Calculated properties

Calculations on ordered In0.5GaAl0.5O3 in R-3, no. 148 (-0.75% (0001) biaxial strain) with r²SCAN+D3(BJ)-ATM yield a static dielectric constant of 12.6.